[r²SCAN] CsAgSn2O3 in C2 (remark: doubtful): electron effective mass = 0.69 m0
[r2SCAN+rVV10] CuInGa4Se8 in P-42m: hole effective mass m_h* harmonically averaged over directions = 1.080 m0
[PET-OMat-S (machine-learned potential)] LaAgBi2 in P4/nmm: incompressibility = 50 GPa
[r²SCAN] LaScP2 in R-3m: ΔH_f = -1.70 eV per atom
[r2SCAN+rVV10] NiAu2F8 in C2/m: mean distance between the nickel site and the 6 closest atoms = 1.998 Å
[PBEsol] BaSrRhNiO6 in F-43m (remark: doubtful): mean nearest-neighbor separation = 2.115 Å, cell parameter a = 7.821 Å
[r²SCAN] MgTl in Pm-3m, constrained to the LiTl lattice: density of electronic states g(E) within roughly 0.2 eV on either side of the Fermi level = 0.284 states/eV per atom, average Fermi velocity = 18.02 10⁵ m/s
[PBEsol] InTe in Fm-3m, -2.4% biaxial strain in the (111) plane: density of electronic states g(E) within roughly 0.2 eV on either side of the Fermi level = 0.446 states/eV per atom, average Fermi velocity = 10.27 10⁵ m/s, strain energy per atom = 6.851 meV/atom, average in-plane stress (tensile positive) = -1.615 GPa
[PBEsol] YAgSeS in P3m1, +1% biaxial strain in the (0001) plane, other dimensions held (remark: without LO-TO splitting): highest phonon wavenumber at q = 0 (without LO–TO splitting) = 314 cm^-1
[PET-OMat-S (machine-learned potential)] TaNb3B3C in Cm (remark: doubtful: the cell and its end members may not have kept one structure): energy of mixing ΔE_mix (reference states: TaNb3B4 and TaNb3C4, both in space group Cm) = 178.1 meV/atom
[PET-OMAD-S (machine-learned potential)] Ca2AgAlTe4 in I-42m: lowest optical-branch frequency at the BZ center (negative for an imaginary mode) = 24.91 cm^-1
[HSE06] Ga3AlAsSb3 in P3m1: incompressibility = 57 GPa